Simulation summary

Crystal & System & Method & Remark & Result \\
\hline
CH$_2$CH/RuAl(110) with mixed Al/Ru termination & - & RPBE//rev-vdW-DF2 & the same calculation in rev-vdW-DF2 missed its lab check; some starts fell apart, so it may be short-lived & reaction energy of formation from gaseous CH$_4$ and gaseous H$_2$ 2.19 eV \\
O_i point defect near the interface of a-HfO$_2$ on a-Al$_2$O$_3$ & 3.1 Å into the amorphous HfO2 from interface 1, bonded to 2 Hf + 1 O at charge +2, bonded to 3 Hf at charge -2, Fermi level at the VBM of amorphous HfO2, against O2 molecules & HISS & one site in one model; not checked against measurements & E$_f$ (q = +1) -0.35 eV \\
missing O atom near the interface of a HfO$_2$ film on Ge(001) & 3.4 Å into the amorphous HfO2 from interface 1, the upper (001) face of Ge against HfO2, at a site bonded to 3 Hf, Fermi level at the VBM of Ge, against O2 molecules & HSE06 & one site in one model; a lower structure may be missing; not checked against measurements & E$_f$ (q = +2) 1.75 eV \\
near-interface V_Ga, fully strained (pseudomorphic) Al$_{0.5}$Ga$_{0.5}$N on GaN(0001) & 4.1 Å into the Al0.5Ga0.5N from interface 1, the Ga face, (0001), of GaN against Al0.5Ga0.5N, at a site bonded to 4 N, Fermi level at the VBM of GaN, against α-Ga & HISS & one site in one model; a broken-symmetry spin state; a hybrid's energy for a metal is a doubtful reference; not checked against measurements & E$_f$ (q = +1) 6.68 eV \\
H_i in the interfacial region of Si$_2$N$_2$O on Si(001) & 4.5 Å into the amorphous Si2N2O from interface 2, bonded to 1 N at charge +1, bonded to 1 N at charge -1, Fermi level at the VBM of Si, against H2 molecules & HISS & one site in one model; not checked against measurements & E$_f$ (q = 0) 2.72 eV \\
H interstitial near the HfO$_2$/GaAs(110) interface & 1.7 Å into the amorphous HfO2 from interface 2, the lower (110) face of GaAs against HfO2, bonded to 1 O at charge +1, bonded to 1 Ga + 1 Hf at charge -1, Fermi level at the VBM of GaAs, against H2 molecules & HISS & one site in one model; the H stays a proton, with its electrons on the stack's own atoms; not checked against measurements & E$_f$ (q = 0) 0.95 eV \\
near-interfacial V_Si center in a HfSiO$_4$-on-Si(001) stack & 1.8 Å into the Si from interface 1, the upper (001) face of Si against HfSiO4, at a site bonded to 4 Si, Fermi level at the VBM of Si, against Si & r2SCAN & one site in one model; a nearby site is lower; a lower state of another sort isn't counted; the defect moves or rebonds away from this site; its rebonding leaves an atom further out short of a bond; not converged with the cell's size; not checked against measurements & E$_f$ (q = -1) 3.39 eV \\
adsorbed CCCH$_2$CH$_2$CO on Ir(100) & - & r2SCAN+rVV10//rev-vdW-DF2 & the same calculation in rev-vdW-DF2 missed its lab check & formation energy taking CH$_4$(g), H$_2$O(g) and H$_2$(g) as reference states 4.25 eV \\
HCO adsorbed on Mo(321) already carrying 5.4 I adatoms per square nanometre & 1.11 nm² cell & rev-vdW-DF2 & this method missed its lab check on clean surfaces & formation energy taking CH$_4$(g), H$_2$O(g) and H$_2$(g) as reference states 1.01 eV; shift in adsorption energy vs. the clean surface (positive if weaker) 0.83 eV \\
In on Al's site near the interface of Al2O3 on As-terminated In0.5Ga0.5As(001) & 1.3 Å into the amorphous Al2O3 from interface 1, the upper As-terminated (001) face of In0.5Ga0.5As against Al2O3, at a site bonded to 4 O, Fermi level at the VBM of In0.5Ga0.5As, against tetragonal In and fcc Al & HSE06 & one site in one model; a hybrid's energy for a metal is a doubtful reference; not checked against measurements & E$_f$ (q = 0) 2.95 eV \\
missing O atom near the interface of a SiO$_2$ film on Si(110) & 3.4 Å into the amorphous SiO2 from interface 2, at a site bonded to 2 Si, Fermi level at the VBM of Si, against O2 molecules & HISS & one site in one model; its rebonding leaves an atom further out short of a bond; not checked against measurements & E$_f$ (q = +2) 5.55 eV \\
near-interface V_Ga, fully strained (pseudomorphic) In$_{0.5}$Ga$_{0.5}$As on InP(001) & 5.2 Å into the In0.5Ga0.5As from interface 1, at a site bonded to 4 As, Fermi level at the VBM of In0.5Ga0.5As, against α-Ga & r2SCAN & one site in one model; a broken-symmetry spin state; not checked against measurements & E$_f$ (q = -1) 3.63 eV \\
SiH$_3$_ad on the mixed Co–Si termination of CoSi(100) already covered by Si adatoms at an areal density of 13.7 nm⁻² & 1.17 nm² cell & optB88-vdW//rev-vdW-DF2 & the same calculation in rev-vdW-DF2 missed its lab check on clean surfaces & reaction energy of formation from gaseous SiH$_4$ and gaseous H$_2$ -0.82 eV; shift in adsorption energy vs. the clean surface (positive if weaker) 0.20 eV \\
interstitial H near the interface of SiO2 on Ge(001) & 2.4 Å into the amorphous SiO2 from interface 2, bonded to 1 O at charge +1, bonded to 1 H at charge -1, Fermi level at the VBM of Ge, against H2 molecules & HSE06 & one site in one model; the defect moves or rebonds away from this site; not checked against measurements & E$_f$ (q = 0) 0.80 eV; E$_f$ (q = -1) 0.66 eV \\
Rh(cod) adsorbed on Rh(100) & cod: 1,5-cyclooctadiene & optB88-vdW//rev-vdW-DF2 & the same calculation in rev-vdW-DF2 missed its lab check & energy of formation from Rh(s), CH$_4$(g) and H$_2$(g) 6.17 eV \\
PF adsorbed on Co/Si-terminated CoSi2(110) & - & RPBE//rev-vdW-DF2 & the same calculation in rev-vdW-DF2 missed its lab check & formation energy taking HF(g), PH$_3$(g) and H$_2$(g) as reference states -0.49 eV \\
an O vacancy holding one H in amorphous In-Ga-Sn oxide (In:Ga:Sn = 4:1:1) & mean over sites, Fermi level at the conduction band minimum, against ½O2 and ½H2 & HISS & a learned potential made the glass; not checked against measurements; some of its traps are shallow in r2SCAN, and may ionise in a larger cell; at some sites another trap is over 1 eV lower & E$_f$ (q = -1) 4.55 eV \\
an O vacancy near the interface of amorphous SiO2 on β-Ga2O3(-201) & 3.7 Å into the β-Ga2O3 from interface 1, at a site bonded to 3 Ga, Fermi level at the VBM of β-Ga2O3, against O2 molecules & HSE06 & one site in one model; not converged with the cell's size; not checked against measurements & E$_f$ (q = +1) 1.93 eV \\
O atom in an interstitial position near the boundary between monoclinic ZrO$_2$(001) and amorphous SiO$_2$ & 2.4 Å into the monoclinic ZrO2 from interface 1, bonded to 1 O at charge +2, bonded to 1 Si + 1 Zr at charge -2, Fermi level at the VBM of monoclinic ZrO2, against O2 molecules & HISS & one site in one model; includes a wider rearrangement of the stack; the defect moves or rebonds away from this site; not converged with the cell's size; its depth differs with its charge; not checked against measurements & E$_f$ (q = +2) -4.54 eV \\
CHCHCCHC adsorbed on Al/Cu-terminated η2-CuAl(001) (axes b < c < a) & - & optB88-vdW//rev-vdW-DF2 & the same calculation in rev-vdW-DF2 missed its lab check & reaction energy of formation from gaseous CH$_4$ and gaseous H$_2$ 6.78 eV \\
CH$_3$CH$_2$C on Si-terminated Mo$_5$Si$_3$(110) & - & r2SCAN+rVV10//rev-vdW-DF2 & the same calculation in rev-vdW-DF2 missed its lab check & reaction energy of formation from gaseous CH$_4$ and gaseous H$_2$ 2.14 eV \\
interstitial O$_2$ molecule in a-InGaZnO of composition In:Ga:Zn = 5:1:6 & at a site beside a void where it rests at charge 0 as a triplet O2 molecule, with O bonded to no metal, and O bonded to Zn at 2.32 Å, Fermi level at the conduction band minimum, against O2 gas & HISS & a learned potential made the glass; not checked against measurements, and a related check on crystals missed; without dispersion; one site in one model; includes a lasting rearrangement of the glass & E$_f$ (q = -2) -0.74 eV \\
interstitial carbon close to the interface of Al$_2$O$_3$ with the (0001) face of 4H-SiC & 0.5 Å into the amorphous Al2O3 from interface 2, the C face, (000-1), of 4H-SiC against Al2O3, bonded to 1 C + 3 Si at charge +2, bonded to 2 Al + 1 C + 1 Si at charge -4, Fermi level at the VBM of 4H-SiC, against graphite & r2SCAN & one site in one model; includes a wider rearrangement of the stack; not checked against measurements & E$_f$ (q = 0) 1.80 eV \\
SiH$_3$ on Si-terminated tetragonal WSi$_2$(112) with 14.5 preadsorbed O atoms per nm² & 1.24 nm² cell & RPBE//rev-vdW-DF2 & the same calculation in rev-vdW-DF2 missed its lab check on clean surfaces; the surface itself rearranges; the layer has a lower arrangement that the search missed; may include a further rebuilding of the surface & reaction energy of formation from gaseous SiH$_4$ and gaseous H$_2$ 0.65 eV \\
CH$_3$C(CH$_3$)N on Al-terminated NiAl(100) & - & RPBE//rev-vdW-DF2 & the same calculation in rev-vdW-DF2 missed its lab check & formation energy taking CH$_4$(g), NH$_3$(g) and H$_2$(g) as reference states 2.09 eV \\
O_i point defect near the interface of a-HfO$_2$ on a-In$_2$O$_3$ & 1.1 Å into the amorphous In2O3 from interface 2, bonded to 2 In + 1 O at charge +2, bonded to 1 Hf + 3 In at charge -2, Fermi level at the VBM of amorphous In2O3, against O2 molecules & r2SCAN & one site in one model; its depth differs with its charge; not checked against measurements & E$_f$ (q = +1) 0.61 eV \\
H_i in a-In-Ga-Sn-O (In:Ga:Sn = 1:1:1) & mean over sites, Fermi level at the conduction band minimum, against ½H2 & HSE06 (relaxed in HSE06) & a learned potential made the glass; not checked against measurements & E$_f$ (q = +1) -0.99 eV; defect formation energy for q = -1, with only the hydride counted at q = -1 1.37 eV \\
a Ge vacancy near the interface of SiO2 on Si0.5Ge0.5(001) strained to Si & 9.1 Å into the Si0.5Ge0.5 from interface 2, at a site bonded to 2 Ge + 2 Si, Fermi level at the VBM of Si0.5Ge0.5, against Ge & HISS & one site in one model; not checked against measurements & E$_f$ (q = +1) 4.18 eV; E$_f$ (q = 0) 4.10 eV; E$_f$ (q = -3) 6.50 eV; E$_f$ (q = -4) 8.14 eV \\
atomic Co adsorbed on Al/Co-terminated CoAl(110) precovered with 4.4 AlCl per nm² & 0.91 nm² cell & RPBE//rev-vdW-DF2 & the same calculation in rev-vdW-DF2 missed its lab check on clean surfaces & formation energy referenced to solid Co 0.67 eV \\
interstitial oxygen close to the interface of SiO$_2$ with the (1$\bar{1}$00) face of 4H-SiC & 1.8 Å into the 4H-SiC from interface 2, bonded to 1 C + 1 Si at charge +2, bonded to 3 Si at charge -2, Fermi level at the VBM of 4H-SiC, against O2 molecules & HSE06 & one site in one model; includes a wider rearrangement of the stack; the defect moves or rebonds away from this site; not checked against measurements & E$_f$ (q = 0) -1.33 eV \\
O_i point defect near the interface of a-La$_2$O$_3$ on a-SiO$_2$ & 2.0 Å into the amorphous SiO2 from interface 1, bonded to 1 La + 1 O + 1 Si at charge 0, bonded to 2 Si at charge -2, Fermi level at the VBM of amorphous La2O3, against O2 molecules & r2SCAN & one site in one model; the defect moves or rebonds away from this site; its depth differs with its charge; not checked against measurements & E$_f$ (q = -1) 2.16 eV \\
O atom adsorbed on Ru(10$\bar{1}$5) at an O precoverage of 11.8 nm⁻² & 1.35 nm² cell & optB88-vdW//rev-vdW-DF2 & the same calculation in rev-vdW-DF2 missed its lab check on clean surfaces; the layer rearranges into a higher form than its reference, and a lower one may exist; the search may have missed a lower arrangement of the layer & reaction energy of formation from gaseous H$_2$O and gaseous H$_2$ 0.91 eV; shift in adsorption energy vs. the clean surface (positive if weaker) 1.74 eV \\